Compound; Symmetry; Functional; Formation energy [eV per atom]
Li2NiAlO4; P2/c; r2SCAN+U; -2.27
La3MnSi6; Cmcm; r2SCAN; -0.68
LaPaOF5; Amm2, No. 38; r2SCAN; -4.22
YNbSe2Br5; F222, No. 22; r2SCAN+D4; -1.43
Sr2FeF6; Cmce, No. 64; PBE; -3.23
VB4; Pnnm; r2SCAN; -0.32
FeB-type YNi; Pnma; PBE; -0.44
K2Sr3Si8; R-3m; r2SCAN; -0.25